Computed values

The (100) surface of KNOF2 (Pnma) (10.3 Å film) was studied in DFT (r2SCAN), where its ionisation energy equals 7.11 eV.
Within rVV10, a nanosheet of GeSSnTe (Pm) (number of layers: 1) (remark: doubtful) is found to have an ionisation energy of 4.74 eV.
In experiments on Bi2O2Se (I4/mmm), the ionisation energy is 5.1 eV (n-type, valence band level). the (001) bismuth oxyselenide surface (C2/c) (8.6 Å thin film) was studied in DFT (LDA), where its ionisation energy equals 6.12 eV.
Within hybrid DFT (HSE06), the (001) Br3CdTl surface (Pnma) (15.2 Å thin film) is found to have an ionisation energy of 6.86 eV.
Within WC, the (100) surface of Cs2TlSb (Imm2) (9.2 Å film) is found to have an ionisation energy of 1.47 eV.
The (10-10) surface of MgAgCl3 (P-31m) (5.7 Å film) was studied in DFT (r2SCAN), where its ionisation energy equals 7.50 eV.
Within TASK, the (11-20) Ca2SnTe3 surface (P-3m1) (4.5 Å thin film) is found to have an ionisation energy of 4.99 eV.
A nanosheet of Pt3S2Se6Sn was studied in DFT-PBEsol (remark: doubtful), where its ionisation energy equals 5.59 eV.
the (100) CdPb3S4 surface (Imm2) (8.1 Å thin film) was studied in DFT-PBEsol, where its ionisation energy equals 4.82 eV.
Within r²SCAN+D3(BJ), a nanosheet of STeW is found to have an ionisation energy of 5.11 eV.
Within HLE17, the (010) surface of orthorhombic BeSiN2 (Pna21) (8.6 Å film) is found to have an ionisation energy of 7.64 eV.
The (11-20) surface of SrOs2O6 (P-31m) (10.6 Å film) was studied in DFT (r2SCAN) (remark: doubtful: the cells may differ in a second way, such as a distortion that only some of them made, so their differences needn't come from the stated change), where its ionisation energy equals 4.69 eV.
Within HSE12s+SOC, the (100) ordered AlAs0.2Sb0.8 surface (Imm2) (4.3 Å thin film) is found to have an ionisation energy of 5.67 eV.
I-site S (S_I) in a sheet of Ca2I6Mn (1 out of 24) was studied in DFT-PBEsol, where its ionisation energy equals 5.82 eV.
Within PBEsol+D3, the (010) CaGaLiN2 surface (P2_1/c) (10.3 Å thin film) is found to have an ionisation energy of 3.77 eV.
A nanosheet of indium(III) chloride was studied in hybrid DFT (HSE06), where its ionisation energy equals 9.17 eV.
the (110) Pb3Se4Sn surface (P4/mmm) (9.1 Å thin film) was studied in hybrid DFT (HSE06), where its ionisation energy equals 4.43 eV.
The (001) surface of FrCdI3 (C2/m) (12.2 Å film) was studied in mBEEF, where its ionisation energy equals 6.50 eV.
A nanosheet of CrInS3 was studied in DFT-PBEsol, where its ionisation energy equals 5.98 eV.
A nanosheet of I2Se2Zr (C2/m) (3 monolayers) was studied in HSE06+D3, where its ionisation energy equals 6.30 eV.
Within rVV10, a nanosheet of InSSb3Te5 (Cm) (3 monolayers) (remark: doubtful) is found to have an ionisation energy of 5.25 eV.
the (11-20) Cd3S2Te surface (P3m1) (4.3 Å thin film) was studied in r²SCAN+rVV10, where its ionisation energy equals 5.98 eV.
the (11-20) InSSbSn surface (R3m) (4.8 Å thin film) was studied in HISS+SOC, where its ionisation energy equals 5.46 eV.
the (010) orthorhombic CKNS surface (6.6 Å thin film) was studied in vdW-DF-C09, where its ionisation energy equals 5.97 eV.
Within DFT (LDA), the (100) surface of Zn2GaNO2 (Cmc21) (9.6 Å film) is found to have an ionisation energy of 5.91 eV.
The (010) face of scrutinyite (lead dioxide) (5.9 Å thin film) was studied in DFT-PBEsol, where its ionisation energy equals 7.39 eV.
Within hybrid DFT (HSE06), the (100) ordered GaP0.75Sb0.25 surface (I-42m) (11.2 Å thin film) is found to have an ionisation energy of 4.83 eV.
the (11-20) AlGa3N2P2 surface (R3m) (5.3 Å thin film) was studied in DFT (r2SCAN), where its ionisation energy equals 5.40 eV.
Within hybrid DFT (HSE06), the (001) ullmannite-type BiIrTe surface (13.0 Å thin film) is found to have an ionisation energy of 4.90 eV.
Within r²SCAN+D3(BJ)-ATM, the (110) calcium silicon nitride surface (I-42d) (5.5 Å thin film) is found to have an ionisation energy of 4.36 eV.
A sheet of In2S2Se was studied in PBEsol+D3, where its ionisation energy equals 6.46 eV.
the (100) ordered CdSe0.6Te0.4 surface (I-4m2) (8.8 Å thin film) was studied in HISS, where its ionisation energy equals 6.19 eV.